We ran DFT (PBEsol) on a zirconium substitutional on nickel in NiSi2 [Fm-3m] (on 1 of 8 sublattice sites) and found that its electronic density of states near the Fermi level (within about 0.4 eV) is 0.377 states/eV per atom.
We ran DFT-LDA on Ni substituting for Sn in D019 Ti3Sn [P63/mmc] (1 in 6) and found that its electronic density of states near the Fermi level (within about 0.4 eV) is 1.207 states/eV per atom.
We ran HSEsol on a lithium substitutional on zinc in ZnCu3 [I4/mmm] (on 1 of 9 sublattice sites) and found that its electronic density of states near the Fermi level (within about 0.4 eV) is 0.223 states/eV per atom.
We ran r2SCAN+D3(BJ) on F substituting for C (site 3 of 5) in HfZr3MoC5 [R3m] (1 in 15) and found that its electronic density of states near the Fermi level (within about 0.4 eV) is 0.256 states/eV per atom.
When CuNiCo4 [P3m1] is calculated with r2SCAN+rVV10, the electronic density of states near the Fermi level (within about 0.4 eV) is 0.699 states/eV per atom, the spin polarization near E_F is -61.52 % and the largest atomic spin magnetic moment is 1.883 μB.
We ran r2SCAN meta-GGA on an aluminum substitutional on boron in W2B [I4/mcm] (on 1 of 8 sublattice sites) and found that its electronic density of states near the Fermi level (within about 0.4 eV) is 0.512 states/eV per atom.
When a neutral scandium vacancy defect in CuScB [Cmcm] (supercell size: 30 atoms) is calculated with HSE06 hybrid DFT, the electronic density of states near the Fermi level (within about 0.4 eV) is 0.296 states/eV per atom.
We ran r2SCAN+rVV10 on Cr substituting for Mn in Nb3MnS6 [P6322] (1 in 4) and found that its electronic density of states near the Fermi level (within about 0.4 eV) is 0.293 states/eV per atom, its spin polarization near E_F is 47.43 %, its total spin magnetic moment of the cell is 15.86 μB and its largest atomic spin magnetic moment is 4.257 μB.
When a copper substitutional on nickel in half-Heusler SnNiU (on 1 of 8 sublattice sites) is calculated with DFT-LDA, the electronic density of states near the Fermi level (within about 0.4 eV) is 2.217 states/eV per atom, the spin polarization near E_F is 75.91 %, the total spin magnetic moment of the cell is 16.34 μB and the largest atomic spin magnetic moment is 1.748 μB.
When In4Ni4Co4Zr3Hf [P-43m] is calculated with r2SCAN+rVV10, the electronic density of states near the Fermi level (within about 0.4 eV) is 0.287 states/eV per atom, the spin polarization near E_F is 37.65 % and the largest atomic spin magnetic moment is 1.589 μB.
We ran r2SCAN meta-GGA on a neutral boron vacancy defect in Ni8ZrLaB2 [P6/mmm] (supercell size: 36 atoms) and found that its electronic density of states near the Fermi level (within about 0.4 eV) is 0.600 states/eV per atom.
We ran HSE06 hybrid DFT on BaCo2Ga3 [Cmcm] and found that its electronic density of states near the Fermi level (within about 0.4 eV) is 0.450 states/eV per atom.
We ran HSE06 hybrid DFT on a neutral copper vacancy defect (site 4 of 5) in InCu10La [Pmmm] (supercell size: 24 atoms) and found that its electronic density of states near the Fermi level (within about 0.4 eV) is 0.322 states/eV per atom.
When a neutral cobalt-on-silicon antisite defect (site 1 of 3) in Co8Mn3Si5 [Pm-3m] (supercell size: 32 atoms) is calculated with r2SCAN meta-GGA, the electronic density of states near the Fermi level (within about 0.4 eV) is 0.305 states/eV per atom, the spin polarization near E_F is 27.18 %, the total spin magnetic moment of the cell is 38.98 μB and the largest atomic spin magnetic moment is 3.305 μB.
We ran DFT-LDA on a tin substitutional on ruthenium (next to 8 Ru and 6 Si) in Ru5Si3 [Pbam] (on 1 of 20 sublattice sites) and found that its electronic density of states near the Fermi level (within about 0.4 eV) is 0.627 states/eV per atom.
We ran HSE06 hybrid DFT on In substituting for Si (site 1 of 3) in Y2FePt3Si4 [C222] (1 in 12) (remark: doubtful: the average over energy may be far from the value at the Fermi level itself, and can even change the other way) and found that its electronic density of states near the Fermi level (within about 0.4 eV) is 0.293 states/eV per atom.
When Pt7Cu [Fm-3m] is calculated with optB88-vdW, the electronic density of states near the Fermi level (within about 0.4 eV) is 1.182 states/eV per atom.
When Ge3Si3C2 [Pmm2] is calculated with DFT (PBEsol), the electronic density of states near the Fermi level (within about 0.4 eV) is 0.101 states/eV per atom.
We ran r2SCAN-L on RuTiBa2O6 [P4/mmm] and found that its electronic density of states near the Fermi level (within about 0.4 eV) is 0.241 states/eV per atom, its spin polarization near E_F is -15.50 % and its largest atomic spin magnetic moment is 1.313 μB.
We ran DFT (PBEsol) on fcc Cu and found that its electronic density of states near the Fermi level (within about 0.4 eV) is 0.299 states/eV per atom.
When a beryllium substitutional on palladium in delta-Al3Pd2 [P-3m1] (on 1 of 18 sublattice sites) is calculated with MVS, the electronic density of states near the Fermi level (within about 0.4 eV) is 0.218 states/eV per atom.
When a neutral gallium vacancy defect in GaZnMn4C2 [P-6m2] (supercell size: 32 atoms) is calculated with DFT (PBEsol), the electronic density of states near the Fermi level (within about 0.4 eV) is 0.683 states/eV per atom, the spin polarization near E_F is -4.07 %, the total spin magnetic moment of the cell is 30.14 μB and the largest atomic spin magnetic moment is 1.921 μB.
We ran HSE06 hybrid DFT on Cr2B [I4/mcm] and found that its electronic density of states near the Fermi level (within about 0.4 eV) is 0.426 states/eV per atom.
We ran mBEEF on Zr6Hf2SiCN4 [C2] and found that its electronic density of states near the Fermi level (within about 0.4 eV) is 0.504 states/eV per atom.
We ran WC on beta1-AlCu3 [Fm-3m] and found that its electronic density of states near the Fermi level (within about 0.4 eV) is 0.269 states/eV per atom.
When an aluminum substitutional on silicon in Cu2CaBaSi2 [P-3m1] (on 1 of 8 sublattice sites) is calculated with HSE06 hybrid DFT (remark: doubtful), the electronic density of states near the Fermi level (within about 0.4 eV) is 0.388 states/eV per atom.
We ran r2SCAN meta-GGA on a lead substitutional on thallium in TlPd3H [Pm-3m] (on 1 of 7 sublattice sites) (remark: doubtful: the average over energy may be far from the value at the Fermi level itself, and can even change the other way) and found that its electronic density of states near the Fermi level (within about 0.4 eV) is 0.131 states/eV per atom.
We ran HSE06 hybrid DFT on La6CO5 [C2/m] and found that its electronic density of states near the Fermi level (within about 0.4 eV) is 0.289 states/eV per atom.
When a neutral Te vacancy in ZrNbSe2Te2 [P2/m] (24-atom cell) is calculated with LAK, the electronic density of states near the Fermi level (within about 0.4 eV) is 0.486 states/eV per atom.
When a nickel substitutional on palladium in Pd2Ca5Ge [Fmmm] (on 1 of 8 sublattice sites) is calculated with r2SCAN meta-GGA, the electronic density of states near the Fermi level (within about 0.4 eV) is 0.499 states/eV per atom.
When a neutral gallium-on-arsenic antisite defect (site 2 of 3) in Al2Ga6N5As3 [P1] (supercell size: 32 atoms) is calculated with r2SCAN meta-GGA, the electronic density of states near the Fermi level (within about 0.4 eV) is 0.106 states/eV per atom.
We ran r2SCAN+rVV10 on TaW2Mo [Fm-3m] and found that its electronic density of states near the Fermi level (within about 0.4 eV) is 0.417 states/eV per atom.